DFT results

r²SCAN on HSE06 geometries predicts that the magnesium-vacancy pair (Mg_Al–V_N) in wurtzite aluminium nitride (charge +1, spin 1/2, about Cs symmetry, nucleus: Al with 4 N at 1.86 to 1.92 Å, 2.97 Å from the atom with the most spin, mean of 2 alike) (remark: rough, as it's sensitive to the k-mesh; the isotropic part lacks core polarization) has a ²⁷Al isotropic hyperfine coupling constant of 9.79 MHz and a b(²⁷Al) = (A∥ − A_iso)/2 of 0.70 MHz.